First-principles data

r²SCAN gives the (110) surface of FeCo2Pt5Ni2 in P2/m (9.2 Å film) a workfunction of 4.8 eV.

GGA-PBEsol predicts that the (110) face of MoIr in P4/mmm, No. 123 (3.9 Å film) has a workfunction of 4.7 eV.

HISS predicts that the (110) face of Ag4Sn in I4/m, No. 87 (9.2 Å film) has a workfunction of 3.7 eV.

GGA-PBEsol predicts that the (110) face of Zr2NbBi in P4/mmm, No. 123 (12.9 Å film) has a workfunction of 4.1 eV.